Calculated properties

Crystal	Space group	Theory	Energy relative to the zinc blende structure [meV/atom]
GaSb	R-3m	r²SCAN	84.37